When Ge-doped t-ZrO₂ (P42/nmc, 6.25% Ge on cation sites) (epitaxially strained to the (111) plane of the polar phase at +1% biaxial strain, in its own lowest-energy orientation, single Zr₃₀Ge₂O₆₄ SQS) is calculated with r2SCAN (remark: the same calculation in r2SCAN+rVV10 missed its lab check), the ε_r^S (static, mean) is 41.5, the out-of-plane static permittivity at fixed strain, fourfold axis about 55° from the film normal is 34.3, the lowest principal static κ at fixed strain is 19.0, the intermediate principal value of the clamped static dielectric tensor is 43.6 and the largest eigenvalue of the static dielectric tensor at fixed strain is 61.9.
We ran PBEsol on a rutile TiO₂ supercell (8 formula units) with 1 Y and 1 P substituting for Ti atoms (lowest in energy of the configurations sampled, zero-stress P1 structure, undistorted rutile axes a ≤ b, monodomain at 0 K with strain held fixed) (remark: the same calculation in r2SCAN+rVV10 missed its lab check; the cell is polar, so this may be a frozen ferroelectric's response; undoped rutile TiO2 comes out much too soft) and found that its orientationally averaged static dielectric constant is 46.9, its ε_a(0) is 45.8, its zero-frequency dielectric constant for E ∥ b is 52.0 and its c-axis static dielectric constant is 42.8.
When Pca2_1 ZrO₂:Ca with 3.12% Ca on the cation sublattice and 1.56% compensating plus 3.12% uncompensated V_O on the O sublattice (relaxed lattice parameters and positions (zero stress), one Zr₃₁CaO₆₁ SQS, no configurational averaging) is calculated with LDA (remark: not checked against measurements), the ε_r^S (static, mean) is 26.1, the orientationally averaged ε_∞ is 5.97, the static dielectric constant along the long a axis at fixed strain is 21.5, the κ along b (static, fixed strain) is 26.4 and the clamped static relative permittivity along the polar axis c is 30.3.
We ran LDA on oxygen-deficient Al-doped rutile TiO₂ (2 Ti-site Al and 1 O vacancy in 8 f.u.) (single-domain (100) film held at +1% biaxial strain, 0 K, fixed cell, most favorable configuration found, space group P1, ideal rutile coordinate system) (remark: the same calculation in r2SCAN+rVV10 missed its lab check; undoped rutile TiO2 comes out much too soft) and found that its orientationally averaged static dielectric constant is 46.2, its out-of-plane static κ is 30.0, its ε_a(0) is 30.1, its zero-frequency dielectric constant for E ∥ b is 31.7 and its c-axis static dielectric constant is 76.9.
When monoclinic (P21/c) HfO2 with Gd on 6.25% of the cation sites and compensating vacancies on 1.56% of the O sites (clamped to the polar phase's (001) plane at +2% biaxial strain, in its own lowest orientation, one quasi-random Hf30Gd2O63 cell) is calculated with PBEsol (remark: not checked against measurements), the ε_r^S (static, mean) is 18.0, the static permittivity normal to the film at fixed strain, with its long axis in the film's plane and its twofold axis in the film's plane is 20.4, the orientationally averaged ε_∞ is 4.87, the lowest principal static κ at fixed strain is 15.5, the intermediate principal value of the clamped static dielectric tensor is 18.2 and the largest eigenvalue of the static dielectric tensor at fixed strain is 20.4.
We ran r2SCAN+rVV10 on P42/nmc-phase HfO₂ (tetragonal) (in-plane cell vectors of the polar phase's (001) plane scaled by +1% biaxial strain, own orientation of lowest energy) (remark: this method missed its lab check; linear only in small fields; functionals disagree widely) and found that its ε_r^S (static, mean) is 160.3, its ε_⊥ at constant strain (4-fold axis in-plane) is 218.7, its lowest principal static κ at fixed strain is 16.4, its intermediate principal value of the clamped static dielectric tensor is 218.5 and its largest eigenvalue of the static dielectric tensor at fixed strain is 246.1.
We ran LDA on monoclinic (P21/c) HfO2 with Al on 6.25% of the cation sites and compensating vacancies on 1.56% of the O sites (stress-free, one quasi-random Hf30Al2O63 cell) and found that its ε_r^S (static, mean) is 17.2, its lowest principal static κ at fixed strain is 14.4, its intermediate principal value of the clamped static dielectric tensor is 17.7 and its largest eigenvalue of the static dielectric tensor at fixed strain is 19.4.
When polar o-ZrO₂ with 12.5% of the cations replaced by Ce ((111) thin film under -2% biaxial strain, one quasirandom Zr₂₈Ce₄O₆₄ supercell) is calculated with r2SCAN+rVV10 (remark: not checked against measurements), the ε_r^S (static, mean) is 27.6, the low-frequency dielectric constant along the growth direction at constant strain is 28.4, the orientationally averaged ε_∞ is 5.31, the static dielectric constant along the long a axis at fixed strain is 22.4, the κ along b (static, fixed strain) is 27.4 and the clamped static relative permittivity along the polar axis c is 32.9.
We ran PBEsol on tetragonal (P42/nmc) ZrO2 with Ca on 3.12% of the cation sites and compensating vacancies on 1.56% of the O sites (clamped to the polar phase's (111) plane at +2% biaxial strain, in its own lowest orientation, one quasi-random Zr31CaO63 cell) (remark: the same calculation in r2SCAN+rVV10 missed its lab check; the tetragonal cell is distorted, and is tetragonal only on average) and found that its ε_r^S (static, mean) is 43.7, its out-of-plane static permittivity at fixed strain, fourfold axis about 55° from the film normal is 30.9, its lowest principal static κ at fixed strain is 22.3, its intermediate principal value of the clamped static dielectric tensor is 38.1 and its largest eigenvalue of the static dielectric tensor at fixed strain is 70.8.
We ran PBEsol on a coherent, periodic (111) multilayer of perovskite-phase SrTiO₃ and LaScO₃ (1 and 1 cation planes in turn, stress-free, space group Pc, pseudocubic axes a ≤ b ≤ c, single domain at 0 K and fixed strain) (remark: the same calculation in r2SCAN+rVV10 missed its lab check; the cell is polar, so this may be a frozen ferroelectric's response; omits the quantum motion that keeps real SrTiO3 non-polar) and found that its orientationally averaged static dielectric constant is 44.1, its out-of-plane static dielectric constant is 45.4, its ε_a(0) is 45.0, its zero-frequency dielectric constant for E ∥ b is 43.7 and its c-axis static dielectric constant is 43.7.
We ran HSE06 on tetragonal (P42/nmc) ZrO₂ co-doped with Al on 6.25% and Ga on 6.25% of the cation sites, with compensating vacancies on 3.12% of the O sites (relaxed lattice parameters and positions (zero stress), one Zr₂₈Al₂Ga₂O₆₂ SQS, no configurational averaging) (remark: the same calculation in r2SCAN+rVV10 missed its lab check; the tetragonal cell is distorted, and is tetragonal only on average) and found that its ε_r^S (static, mean) is 29.1, its lowest principal static κ at fixed strain is 20.4, its intermediate principal value of the clamped static dielectric tensor is 32.0 and its largest eigenvalue of the static dielectric tensor at fixed strain is 34.9.
We ran r2SCAN on polar orthorhombic (Pca21) Hf₀.₅Zr₀.₅O₂ with Al on 12.5% of the cation sites and Nb on 12.5% of the cation sites (relaxed lattice parameters and positions (zero stress), one Hf₁₂Zr₁₂Al₄Nb₄O₆₄ SQS, no configurational averaging) and found that its ε_r^S (static, mean) is 34.1, its static dielectric constant along the long a axis at fixed strain is 19.7, its κ along b (static, fixed strain) is 40.2 and its clamped static relative permittivity along the polar axis c is 42.4.
We ran PBEsol on oxygen-deficient Y-doped rutile TiO₂ (2 Ti-site Y and 1 O vacancy in 8 f.u.) (most stable configuration found, (101)-oriented film coherently strained on IrO₂, P1 symmetry, axes of the ideal rutile cell, monodomain, 0 K, fixed strain) (remark: the same calculation in r2SCAN+rVV10 missed its lab check; the rutile cell is partly reconstructed; the cell is polar, so this may be a frozen ferroelectric's response; undoped rutile TiO2 comes out much too soft) and found that its orientationally averaged static dielectric constant is 42.9, its out-of-plane static κ is 50.9, its ε_a(0) is 31.3, its zero-frequency dielectric constant for E ∥ b is 33.6 and its c-axis static dielectric constant is 63.8.
When polar orthorhombic Hf₀.₇₅Zr₀.₂₅O₂ (space group 29) with cation-site Sr at 3.12% and compensating O vacancies on 1.56% of the O sublattice (relaxed lattice parameters and positions (zero stress), one Hf₂₃Zr₈SrO₆₃ SQS, no configurational averaging) is calculated with HSE06, the ε_r^S (static, mean) is 21.9, the static dielectric constant along the long a axis at fixed strain is 19.4, the κ along b (static, fixed strain) is 23.0 and the clamped static relative permittivity along the polar axis c is 23.3.
When oxygen-deficient Al-doped rutile TiO₂ (2 Ti-site Al and 1 O vacancy in 16 f.u.) (lowest arrangement found, (100) film at 0% biaxial strain, space group Fmm2, the ideal rutile cell's axes, single domain at 0 K and fixed strain) is calculated with LDA (remark: the same calculation in r2SCAN+rVV10 missed its lab check; functionals give different space groups; undoped rutile TiO2 comes out much too soft), the orientationally averaged static dielectric constant is 199, the out-of-plane static κ is 80.8, the ε_a(0) is 81.2, the zero-frequency dielectric constant for E ∥ b is 81.3 and the c-axis static dielectric constant is 436.
We ran LDA on tetragonal ZrO₂ in P42/nmc with non-compensating O vacancies at 1.56% of the O sites (relaxed lattice, Zr₃₂O₆₃ simulation cell) (remark: the same calculation in r2SCAN+rVV10 missed its lab check) and found that its ε_r^S (static, mean) is 41.1, its lowest principal static κ at fixed strain is 20.3, its intermediate principal value of the clamped static dielectric tensor is 50.7 and its largest eigenvalue of the static dielectric tensor at fixed strain is 52.2.
We ran r2SCAN+rVV10 on Hf₀.₅Zr₀.₅O₂:Sc (6.25 cat%) in the monoclinic P21/c phase with compensating V_O on 1.56% of sites (epitaxially strained to the (001) plane of the polar phase at +1% biaxial strain, in its own lowest-energy orientation, single Hf₁₅Zr₁₅Sc₂O₆₃ SQS) (remark: not checked against measurements) and found that its ε_r^S (static, mean) is 18.8, its static κ normal to the film at fixed strain, long axis out-of-plane, 2-fold axis in-plane is 15.8, its orientationally averaged ε_∞ is 4.71, its lowest principal static κ at fixed strain is 15.5, its intermediate principal value of the clamped static dielectric tensor is 20.3 and its largest eigenvalue of the static dielectric tensor at fixed strain is 20.6.
When polar o-Hf₀.₅Zr₀.₅O₂ with 6.25% of the cations replaced by Ce ((001) thin film under 0% biaxial strain, one quasirandom Hf₁₅Zr₁₅Ce₂O₆₄ supercell) is calculated with LDA (remark: not checked against measurements), the ε_r^S (static, mean) is 24.1, the low-frequency dielectric constant along the growth direction at constant strain is 24.9, the orientationally averaged ε_∞ is 5.50, the static dielectric constant along the long a axis at fixed strain is 21.1, the κ along b (static, fixed strain) is 26.1 and the clamped static relative permittivity along the polar axis c is 24.9.
When HfO₂:Ca (3.12 cat%) in the monoclinic P21/c phase with compensating V_O on 1.56% of sites (epitaxially strained to the (001) plane of the polar phase at 0% biaxial strain, in its own lowest-energy orientation, single Hf₃₁CaO₆₃ SQS) is calculated with LDA (remark: not checked against measurements), the ε_r^S (static, mean) is 17.2, the static κ normal to the film at fixed strain, long axis out-of-plane, 2-fold axis in-plane is 14.5, the orientationally averaged ε_∞ is 4.94, the lowest principal static κ at fixed strain is 14.2, the intermediate principal value of the clamped static dielectric tensor is 18.4 and the largest eigenvalue of the static dielectric tensor at fixed strain is 19.0.
We ran HSE06 on Hf₀.₅Zr₀.₅O₂:Mn (3.12 cat%) in the monoclinic P21/c phase with compensating V_O on 1.56% of sites (relaxed lattice parameters and positions (zero stress), one Zr₁₆Hf₁₅MnO₆₃ SQS, no configurational averaging) and found that its ε_r^S (static, mean) is 18.0, its lowest principal static κ at fixed strain is 15.3, its intermediate principal value of the clamped static dielectric tensor is 18.6 and its largest eigenvalue of the static dielectric tensor at fixed strain is 19.9.
We ran r2SCAN+rVV10 on polar orthorhombic (Pca21) HfO2 with Sn on 3.12% of the cation sites (stress-free, one quasi-random Hf31SnO64 cell) and found that its ε_r^S (static, mean) is 20.9, its static dielectric constant along the long a axis at fixed strain is 18.6, its κ along b (static, fixed strain) is 22.6 and its clamped static relative permittivity along the polar axis c is 21.5.
When tetragonal (P42/nmc) Hf0.5Zr0.5O2 (clamped to the polar phase's (011) plane at -3% biaxial strain, in its own lowest orientation, one quasi-random Hf16Zr16O64 cell) is calculated with LDA (remark: the same calculation in r2SCAN+rVV10 missed its lab check; the tetragonal cell is distorted, and is tetragonal only on average), the ε_r^S (static, mean) is 18.5, the out-of-plane static permittivity at fixed strain, fourfold axis about 45° from the film normal is 15.2, the lowest principal static κ at fixed strain is 14.1, the intermediate principal value of the clamped static dielectric tensor is 19.8 and the largest eigenvalue of the static dielectric tensor at fixed strain is 21.6.
When perovskite BaTiO₃:Sn (5 Sn_Ti per 8 f.u.) (one quasi-random cell, stress-free, space group Amm2, pseudocubic axes a ≤ b ≤ c, single domain at 0 K and fixed strain) is calculated with PBEsol (remark: the same calculation in r2SCAN+rVV10 missed its lab check), the orientationally averaged static dielectric constant is 28.1, the ε_a(0) is 30.2, the zero-frequency dielectric constant for E ∥ b is 27.0 and the c-axis static dielectric constant is 27.0.
When a superlattice built from repeated rutile TiO₂/SnO₂ (110) bilayers (layers alternately 2 and 2 cation planes thick, stress-free, space group P1̄, a ≤ b in the ideal rutile setting, mechanically clamped single-domain response at 0 K) is calculated with LDA (remark: the same calculation in r2SCAN+rVV10 missed its lab check; undoped rutile TiO2 comes out much too soft), the orientationally averaged static dielectric constant is 52.2, the out-of-plane static dielectric constant is 23.5, the ε_a(0) is 25.4, the zero-frequency dielectric constant for E ∥ b is 24.2 and the c-axis static dielectric constant is 107.
We ran r2SCAN+rVV10 on monoclinic ZrO₂ (P21/c) alloyed with Ca and W at 6.25% and 6.25% of the metal sites, respectively (relaxed lattice parameters and positions (zero stress), one Zr₂₈Ca₂W₂O₆₄ SQS, no configurational averaging) and found that its ε_r^S (static, mean) is 20.9, its lowest principal static κ at fixed strain is 16.8, its intermediate principal value of the clamped static dielectric tensor is 22.4 and its largest eigenvalue of the static dielectric tensor at fixed strain is 23.6.
We ran r2SCAN on polar orthorhombic (Pca21) Hf0.5Zr0.5O2 with Sn on 6.25% of the cation sites ((001) film at 0% biaxial strain, one quasi-random Hf15Zr15Sn2O64 cell) (remark: not checked against measurements) and found that its ε_r^S (static, mean) is 23.7, its low-frequency dielectric constant along the growth direction at constant strain is 25.7, its orientationally averaged ε_∞ is 4.85, its static dielectric constant along the long a axis at fixed strain is 20.0, its κ along b (static, fixed strain) is 25.5 and its clamped static relative permittivity along the polar axis c is 25.7.
We ran r2SCAN on Ti-doped monoclinic Hf₀.₅Zr₀.₅O₂ (P21/c) with 18.8% of cation sites substituted (relaxed lattice parameters and positions (zero stress), one Hf₁₃Zr₁₃Ti₆O₆₄ SQS, no configurational averaging) and found that its ε_r^S (static, mean) is 21.9, its lowest principal static κ at fixed strain is 16.9, its intermediate principal value of the clamped static dielectric tensor is 22.4 and its largest eigenvalue of the static dielectric tensor at fixed strain is 26.6.
We ran r2SCAN on Pb-doped tetragonal (P42/nmc) Hf₀.₅Zr₀.₅O₂ with Pb on 6.25% of cation sites and compensating vacancies on 3.12% of O sites (relaxed lattice parameters and positions (zero stress), one Hf₁₅Zr₁₅Pb₂O₆₂ SQS, no configurational averaging) (remark: the same calculation in r2SCAN+rVV10 missed its lab check; the tetragonal cell is distorted, and is tetragonal only on average) and found that its ε_r^S (static, mean) is 29.2, its lowest principal static κ at fixed strain is 25.5, its intermediate principal value of the clamped static dielectric tensor is 29.3 and its largest eigenvalue of the static dielectric tensor at fixed strain is 32.9.
We ran HSE06 on tetragonal HfO₂ in P42/nmc with La at 6.25% of the cation sites, compensating O vacancies at 1.56% and non-compensating O vacancies at 3.12% of the O sites (relaxed lattice parameters and positions (zero stress), one Hf₃₀La₂O₆₁ SQS, no configurational averaging) (remark: the same calculation in r2SCAN+rVV10 missed its lab check; the tetragonal cell is distorted, and is tetragonal only on average) and found that its ε_r^S (static, mean) is 34.6, its lowest principal static κ at fixed strain is 26.1, its intermediate principal value of the clamped static dielectric tensor is 30.8 and its largest eigenvalue of the static dielectric tensor at fixed strain is 46.9.
When polar orthorhombic Hf₀.₅Zr₀.₅O₂ (space group 29) with cation-site Al at 6.25% and compensating O vacancies on 1.56% of the O sublattice ((111) thin film under -1% biaxial strain, one quasirandom Hf₁₅Zr₁₅Al₂O₆₃ supercell) is calculated with PBEsol (remark: not checked against measurements), the ε_r^S (static, mean) is 26.9, the low-frequency dielectric constant along the growth direction at constant strain is 28.1, the orientationally averaged ε_∞ is 5.21, the static dielectric constant along the long a axis at fixed strain is 20.8, the κ along b (static, fixed strain) is 26.5 and the clamped static relative permittivity along the polar axis c is 33.4.
When the layered Ruddlesden-Popper perovskite Sr₂ZrO₄ ((001)-oriented film under 0% biaxial strain, space group P42/ncm, axes of the ideal Ruddlesden-Popper cell with a ≤ b, single domain, 0 K, constant strain) is calculated with LDA (remark: not checked against measurements), the orientationally averaged static dielectric constant is 21.5, the out-of-plane static κ is 14.6, the ε_a(0) is 25.0, the zero-frequency dielectric constant for E ∥ b is 25.0 and the c-axis static dielectric constant is 14.6.
We ran PBEsol on perovskite SrZrO3 with 4 Ba for Sr in 8 formula units (one quasi-random cell, stress-free, space group Pmm2, pseudocubic axes a ≤ b ≤ c, single domain at 0 K and fixed strain) (remark: the same calculation in r2SCAN+rVV10 missed its lab check; a very soft mode makes the permittivity uncertain along one axis) and found that its orientationally averaged static dielectric constant is 57.3, its ε_a(0) is 71.8, its zero-frequency dielectric constant for E ∥ b is 51.9 and its c-axis static dielectric constant is 48.1.